Calculated properties

Interstitial Fe next to interstitial H in diamond cubic Si (Fd-3m) (charge +2, spin 3/2, about Cs symmetry, nucleus: Si with 4 Si at 2.36 to 2.41 Å and 1 Fe at 2.77 Å, 2.77 Å from the atom with the most spin, mean of 2 alike) was studied in PBEsol on HSE06 geometries, where its integrated spin magnetization in the atom's Voronoi volume equals 0.004 electrons.